Computed values

| Crystal | Symmetry | System | Theory | Remark | ⁴⁷Ti Fermi contact term a$_{iso}$ [MHz] | Titanium-47 axial hyperfine parameter b, defined by A∥ = a + 2b [MHz] |
|---|---|---|---|---|---|---|
| anatase TiO$_{2}$ | I4$_{1}$/amd | ($\mathrm{Al_{Ti}}$ + $\mathrm{Va_{O}}$) complex, charge +2, spin 1/2, about C1 symmetry, nucleus: Ti with 6 O at 1.82 to 2.11 Å, 2.11 Å from the atom with the most spin | r2SCAN on HSE06 geometries | the defect's images may have set the spin's place; in a test radical the isotropic part was over 25% off the all-electron value | 3.99 | -0.20 |